{"formula": "ordered Sn0.5Si0.5C", "sg": "#115", "xc": "WC", "remark": "doubtful: it includes the strain energy of another functional's geometry", "mixing enthalpy with respect to F-43m SnC and F-43m SiC [meV per atom]": 100.7}